ordered SnS₁.₇₅Se₀.₂₅ (P1, No. 1), V_S× center (site 3 of 7), 24-atom simulation cell, with respect to the elemental phases | rev-vdW-DF2 | ΔE_f: 1.63 eV
H4CdZnO4 (P2/m), sheet, 1 layer | r2SCAN (remark: doubtful: it includes the strain energy of another functional's geometry) | formation energy per atom: -1.16 eV/atom
ordered Ge₀.₅Si₄.₅C (P1, No. 1), V_C× center (site 1 of 2), 24-atom supercell | r2SCAN+SOC | density of states N(E) averaged over approximately E_F ± 0.4 eV: 0.124 states/eV per atom
Ag₃Pd (Pm3̄m, No. 221), V_Ag× center, Ag-rich limit, 32-atom supercell | PBE | ΔE_f: 1.12 eV